1. rutile cell of 8 TiO₂ formula units in which tin replaces 7 of the titanium atoms, one quasi-random cell, stress-free: HSE06 on r2SCAN+rVV10 geometries (remark: not checked against measurements) ΔE relative to 0.125 TiO₂ (rutile) + 0.875 SnO₂ (rutile) 39.9 meV per formula unit